crystal, space group, case, method, remark, lowest ω_opt(Γ) (< 0 if imaginary) [1/cm]
FeCoIn, I4mm, -, r2SCAN, -, 141.3
Cr5Ni, Cmmm, -, PET-OMat-S (machine-learned potential), -, 105.2
KrF3, P2_1/c, -, PET-MAD-S 1.6+D3(BJ) (machine-learned potential), -, 33.10
ScMnPd6, P4/mmm, -, PBEsol, -, 101.0
Sr5Bi2OS, P4/mmm, -, SevenNet-0 (machine-learned potential), -, -111.0
Fe2AuCo2NiGa2, P-4m2, -, PBEsol, -, 91.34
MnCrAl6, P4/mmm, -, MACE-MPA-0 (machine-learned potential), -, 130.0
AlB4N5, I-4, -, GFN1-xTB (tight binding), -, 383.3
La2PdPtAu2Al4, Amm2, -, PET-OMat-S (machine-learned potential), -, 50.53
C6H18Si2Po, C2/c, -, rVV10, -, 25.87
Sr2PdPtAu2Al4, Amm2, -, PET-OMat-S (machine-learned potential), -, 55.57
C2P4O4Se3, C2/c, -, SevenNet-0+D3(BJ) (machine-learned potential), -, -26.45
Tl3AsO4, P-43n, -, SevenNet-0 (machine-learned potential), -, -48.75
In5Al3P4Sb4, R3m, -, PET-OMAD-S (machine-learned potential), -, 21.25
Hf2Sn, I4/mmm, -, MACE-MPA-0 (machine-learned potential), -, 102.8
C12H12S4, P21/c, -, rVV10, doubtful: the cell isn't fully relaxed, 17.72
zinc-blende SiSn, -, +0.75% (111) biaxial strain, PBEsol, -, 339.3
Ac2NOCl, P3m1, -, SG4, -, 83.13
Cu2SiS2Te, Imm2, -, PBEsol, -, 68.61
V2Ir3Hg, P4/mmm, -, PET-OMAD-S (machine-learned potential), -, 51.79
ErNiAs, F-43m, -, PBEsol, -, 164.3
Ga3Al5N7P, P3m1, -, PET-OMAD-S (machine-learned potential), -, 59.26
SrSi4O9, C2, -, HISS, -, 68.48
MnPtNi2, P4/mmm, -, LDA, -, 163.1